Calculated properties

[PET-OMat-S (machine-learned potential)] Ga2LaAg3O6 (C2/m), uniaxial strain ε = -2% along [100]: volume per atom = 14.4 A^3/atom
[DFT-r2SCAN] TiBi2CaO6 (R3), P = 8 GPa: optical absorption threshold at 10 per micron = 3.294 eV, reflectance at 589 nm = 20.44 %, 589 nm refractive index = 2.651, k (589 nm) = 0.000, 193 nm refractive index = 2.424, k (193 nm) = 1.591
[rVV10] Bi3S4 (R-3m), -1.6% biaxial strain in the (0001) plane: volume per atom = 26.9 A^3/atom
[DFT-HSE06] VNa3Te4 (I-43m): ν_H = 0.412, polycrystalline P-wave velocity = 2.323 km/s, transverse wave speed c_T in a polycrystalline solid = 0.897 km/s, Debye temperature from elastic constants = 96.50 K
[DFT-r2SCAN] Au8Ta (I4/mmm): volume per atom = 17.8 A^3/atom
[PBEsol+SOC] ZnCo4 (I4/m), FM configuration: magnetic moment per atom = 1.18 μB per atom
[HISS] AlRhMg2 (P63/mmc): bulk modulus K = 90 GPa
[PET-OMAD-S (machine-learned potential)] Pb2SrSe3 (Immm): bulk modulus K = 46 GPa
[DFT-r2SCAN] Pt10SnTiP2 (I4/mmm): density of states N(E) averaged over approximately E_F ± 0.4 eV = 0.482 states/eV per atom
[v2-sregTM] Pt3MgLiSi (R3m): density of states N(E) averaged over approximately E_F ± 0.2 eV = 0.318 states/eV per atom
[DFT-PBEsol] GaFeHf4 (P4/mcc): formation energy from the elements = -0.31 eV per atom
[MACE-MPA-0 (machine-learned potential)] AlCa2SbO6 (Fm-3m): volume per atom = 11.6 A^3/atom
[DFT-r2SCAN] MgMnNb6 (Pm-3), uniaxial strain ε = -0.8% along [111]: lattice parameter a = 5.156 Å, mass per unit volume = 7.713 g/cm^3, average nearest-neighbor distance = 2.575 Å, smallest first-neighbour distance of manganese = 2.844 Å, d_max from Mn to its first coordination shell = 2.876 Å, average lateral strain = 0.347 %
[PET-OMat-S (machine-learned potential)] Pd5NbSi (P4/mmm): formation energy from the elements = -0.52 eV per atom
[DFT-r2SCAN] Sr2Cd3ZnGa4 (P-4m2) (remark: without LO-TO splitting): highest phonon wavenumber at q = 0 (without LO–TO splitting) = 186 cm-1
[DFT-r2SCAN] In2AuCuPd6 (P-1), biaxially strained by +0.8% in the (001) plane: volume per atom = 15.9 A^3/atom
[DFT-r2SCAN] HgSnBi2 (Fm-3m), at 4.5 GPa: lattice parameter a = 7.537 Å, mass per unit volume = 11.44 g/cm^3, average nearest-neighbor distance = 3.263 Å, smallest first-neighbour distance of tin = 3.263 Å, d_max from Sn to its first coordination shell = 3.263 Å, volumetric strain = -7.103 %
[PBEsol+DMFT] VNbLi2S4 (P-6m2): largest paramagnetic-state d-shell local moment at long times = 0.163 μB, largest instantaneous d-shell moment m_inst = 1.836 μB
[DFT-r2SCAN] Ga3Cd (Cmmm), uniaxial strain ε = -1% along [010] (remark: doubtful): average band velocity magnitude at E_F = 12.10 10⁵ m/s, strain energy = 0.406 meV/atom
[PET-OMat-S (machine-learned potential)] Mn4VFeSi2N2 (I422) (remark: without LO-TO splitting): highest phonon wavenumber at q = 0 (without LO–TO splitting) = 648 cm-1
[DFT-PBEsol] TaSn2Sc3Ca3O14 (P321), P = 6 GPa: orientationally averaged effective hole mass (harmonic average) = 1.659 m0
[HSE06+D3] CI2Se4 (Pna21), P = 2 GPa: lattice parameter a = 21.60 Å, b-axis lattice constant = 4.132 Å, cell parameter along the c axis = 8.535 Å, mass per unit volume = 5.072 g/cm^3, average nearest-neighbor distance = 2.169 Å, smallest first-neighbour distance of iodine = 2.649 Å
[SCAN] In3Ni2 (P-3m1): density of states N(E) averaged over approximately E_F ± 0.2 eV = 0.301 states/eV per atom
[DFT-PBEsol] Cu2BeGeO4 (I-4): volume per atom = 10.1 A^3/atom
[MACE-MPA-0 (machine-learned potential)] GaV3Y4O12 (P-1) (remark: without LO-TO splitting): highest phonon wavenumber at q = 0 (without LO–TO splitting) = 695 cm-1
[DFT-r2SCAN] Sn4CSi3 (Amm2), biaxially strained by -1% in the (001) plane: volume per atom = 24.0 A^3/atom
[MACE-MPA-0 (machine-learned potential)] In2Co3B2 (Cmmm) (remark: without LO-TO splitting): highest phonon wavenumber at q = 0 (without LO–TO splitting) = 720 cm-1
[DFT-r2SCAN] Au3Ta (Pmmn), in the unit cell of ZrAu3: bulk modulus K = 137 GPa
[GAM] α-SeO2: optical absorption threshold at 10 per micron = 4.075 eV, reflectance at 589 nm = 14.53 %, 589 nm refractive index = 2.232, k (589 nm) = 0.000, 193 nm refractive index = 1.851, k (193 nm) = 1.516; vs observed: refractive index = 1.76 (at 589 nm)
[DFT-r2SCAN] TiMoCo10 (R-3) (remark: doubtful: it includes the strain energy of another functional's geometry): formation energy from the elements = 0.07 eV per atom
[HSE06+D3(BJ)] C14H12O8S4 (P-1): calculated energy band gap = 1.60 eV
[r²SCAN+rVV10] TaSrH7 (P21/m) (remark: doubtful: it includes the strain energy of another functional's geometry): formation energy from the elements = -0.24 eV per atom